- InScCdS4 [Imma, No. 74]: r²SCAN clamped-ion permittivity ε_∞ computed with the r2SCAN functional 6.48
- BaMg5Sb4 [I-4m2]: r²SCAN clamped-ion permittivity ε_∞ computed with the r2SCAN functional 9.31